Calculated properties

[rev-vdW-DF2] clean Pt(111), ordered monolayer of the phosphonic acid C18H39O3P (R-PO(OH)2 → RPO3H* + ½ H2, R = octadecyl), 4.28 molecules per nm², 2 per cell (remark: this kind of calculation missed its lab check; such tilts were far too large): average tilt of the tails away from the perpendicular to the surface = 40 deg
[HISS] ZnO, vacancy on the zinc sublattice next to substitutional nitrogen on the oxygen site, net spin 1 μB at charge 0 and 2 μB at charge -1, in a metastable form at charge 0 (remark: one charge is never the lowest (negative U); may be a broken-symmetry spin state): mass-weighted atomic displacement between the relaxed 0 and -1 charge states = 2.76 amu^½ Å, largest single-atom relaxation between charge states 0 and -1 = 0.18 angstrom